Calculated properties

LAK on r2SCAN geometries gives an O atom (bonded to 1 In and 3 Zn at 1.88 to 2.20 Å) in low-density amorphous structure of InGaZnO4 at 5.24 grams per cubic centimetre (defect-free, melt-quenched sample 3) (remark: such values missed their lab check; a learned potential made the glass) a ¹⁷O C_Q of -2.35 MHz.